RPBE//rev-vdW-DF2 gives the reaction Ti(CH3CH(CH3)O)2(NH3)* → Ti(CH3CH(CH3)O)2* + NH3* on N/Ti-terminated TiN(100) an activation energy (E$_{a}$) relative to the adsorbed reactant state of 0.74 eV. transition-state theory on HSE06-D3(BJ)//r2SCAN+rVV10 gives the reaction O-H* + RuO4 → O-RuO3(OH)* on native oxide of molybdenum, modeled as amorphous MoO$_{3}$ with 4.1 OH per nm² (1.46 nm² surface unit cell, gas-phase pressure of 10 Pa) (remark: r2SCAN+rVV10 missed its lab check on sticking probabilities; an upper limit; from a constrained structure, not a true saddle; one patch of a glass that a learned potential made; the product can fall back, so it assumes a further step that takes 1 s; with estimated vibrations) a log₁₀ of the net reaction rate per surface site (s⁻¹) at 150 °C, side reactions ignored of -19.3, a log₁₀ of the net reaction rate per surface site (s⁻¹) at 250 °C, side reactions ignored of -17.8, a log₁₀ of the net reaction rate per surface site (s⁻¹) at 350 °C, side reactions ignored of -16.8 and a log₁₀ of the net reaction rate per surface site (s⁻¹) at 450 °C, side reactions ignored of -16.1. hybrid DFT (HSE06) predicts that interstitial O near the interface of amorphous Al2O3 on amorphous InGa3Zn2O8 (0.9 Å into the amorphous InGa3Zn2O8 from interface 2, bonded to 1 Al + 1 Ga + 1 O at charge +2, bonded to 1 Ga + 1 In + 1 Zn at charge -2, Fermi level at the VBM of amorphous InGa3Zn2O8, against O2 molecules) (remark: one site in one model; includes a wider rearrangement of the stack; the defect moves or rebonds away from this site; not converged with the cell's size; its depth differs with its charge; not checked against measurements) has a formation energy of the defect with charge q = -1 of 3.13 eV and a formation energy of the defect with charge q = -2 of 4.24 eV. r2SCAN+rVV10 gives the reaction [C4H4N]* + HfCp(NMe2)3 → NMe2* + [C4H4N]Hf(C5H5)(NMe2)2* (HfCp(NMe2)3 = (cyclopentadienyl)tris(dimethylamido)hafnium) at a full inhibitor layer of pyrrole (bound by pyrrole → C4H4N* + ½ H2; 4.0 per nm²), less one molecule per cell, on clean Cu(111) (A = 1.48 nm² per cell) (remark: not checked against measurements; a product has no bond to the surface, and might desorb) an E(adsorbed products) − E(separated reactants) of -1.02 eV. r2SCAN+rVV10 + harmonic transition-state theory on rescaled r2SCAN geometries and vibrations predicts that F interstitial migration in Al3 Nb1 (I4/mmm) (transport along [001], the axis of lowest mobility) (remark: not checked against measurements; a lower path may have been missed; the barrier differs much at the rougher settings that chose the path) has a log10 of the diffusion coefficient in m²/s at 100 °C of -22.6, a log10 of the diffusion coefficient in m²/s at 400 °C of -15.3, a log10 of the diffusion coefficient in m²/s at 800 °C of -12.0, an Arrhenius activation energy E$_{a}$ of diffusion at 400 °C of 1.20 eV and a log10 D$_{0}$ (D$_{0}$ in m²/s, T = 400 °C) of -6.4. DFT (r2SCAN) predicts that a Ga atom (bonded to 4 O; 3.88 Å from the defect) at interstitial H (charge +1; as a hydroxyl; nearest metals Zn at 2.3 Å, Zn at 2.3 Å, In at 2.6 Å, Ga at 2.8 Å and In at 3.0 Å) in amorphous indium gallium zinc oxide with an atomic ratio of In:Ga:Zn = 2:1:1 (remark: such values missed their lab check; a learned potential made the glass) has a ⁷¹Ga quadrupole coupling constant (C_Q) of 22.9 MHz and a quadrupolar asymmetry parameter η$_{Q}$ of 0.67. ωB97M-V/SMD//B3LYP-D4 predicts that Si-Si bond oxidation by H$_{2}$O$_{2}$ in water (silicon cluster model Si(SiH$_{3}$)$_{2}$(OH)-SiH$_{3}$) (1 further explicit water, etchant at 1 mol/L, multistep oxidation) (remark: this method missed its lab check; the change with temperature is unreliable) has an overall free-energy barrier ΔG‡ (80 °C, largest climb from the reactants or any earlier minimum) of 133.8 kJ/mol and a log10 of the reaction rate per bond in 1/s from the Eyring equation at 80 °C with 1 M etchant of -6.9. HSE06 on r2SCAN+rVV10 geometries gives a free-standing (101) film of 8 cation layers cut from polar orthorhombic (Pca21) HfO2 (polar axis c, with 2 × (OH⁻ added on the positive face and H⁺ added on the negative face) per 36 Å² cell) (remark: this method missed its lab check; sensitive to the arrangement of H; the k-mesh can miss a band edge) an IP (bulk VBM, P⁺ surface) of 5.99 eV and a bulk-referenced ionization potential of the negatively polarized surface of 5.99 eV. ωB97M-V//ωB97X-D3(BJ) gives the Cl⁻ + HfCl dissociation channel of isolated HfCl$_{2}$⁻ (remark: not checked against measurements) an energy of dissociation at 0 K of 2.93 eV. PBE0-D3(BJ)//ωB97X-D3(BJ) predicts that the gas-phase ligand exchange Pt(CH3)3Cp + BH3 → PtH(CH3)2Cp + BH2CH3 (remark: not checked against measurements) has a ΔH$_{r}$(T = 298 K) of -74.2 kJ/mol. HSE06+rVV10 on r2SCAN+rVV10 geometries predicts that single Ta atom on free-standing ML 1T-PtS$_{2}$ with a top-bottom S vacancy pair at the shortest possible separation (adsorption site, 46-atom periodic sheet) has an E$_{HOMO}$ − E$_{vac}$ (atom side) of -5.80 eV and an absolute LUMO level on the vacuum scale, atom side of -4.78 eV. DFT (r2SCAN) gives Y- and Nb-codoped o-HfO$_{2}$ (Pca2₁), Y at 6.25% and Nb at 6.25% of the cation sublattice (ε$_{biax}$ = +2%, (001) film, one Hf$_{28}$Y$_{2}$Nb$_{2}$O$_{64}$ SQS, monodomain, axes: 1 long, 3 along P (P = 0 in fluorite)) (remark: not checked against measurements) an elastic stiffness constant C$_{11}$ of 170 GPa, an elastic stiffness constant C$_{22}$ of 358 GPa, an elastic stiffness constant C$_{33}$ of 355 GPa, an elastic stiffness constant C$_{23}$ of 101 GPa, an elastic stiffness constant C$_{13}$ of 40 GPa and an elastic stiffness constant C$_{12}$ of 40 GPa.